Simulation summary

## gas-phase reaction BMe2(NH2) → BMe(NH2) + Me
a collision-limit estimate on CCSD(T)//PBE0-D3(BJ) results
remark: not checked against measurements
log10 of an upper bound on the high-pressure rate constant in s⁻¹ at 200 °C: -28.7
log10 of an upper bound on the high-pressure rate constant in s⁻¹ at 300 °C: -20.4
log10 of an upper bound on the high-pressure rate constant in s⁻¹ at 400 °C: -14.6

## the gas-phase reaction B(OMe)3 → BH(OMe)2 + HCHO
ωB97M-V//PBE0-D3(BJ) results
remark: not checked against measurements
ΔH‡ (298 K), one step: 310.0 kJ mol⁻¹
one-step activation free energy at 298 K and 1 bar: 309 kJ mol⁻¹
one-step activation free energy at 500 K and 1 bar: 308 kJ mol⁻¹
one-step activation free energy at 700 K and 1 bar: 306 kJ mol⁻¹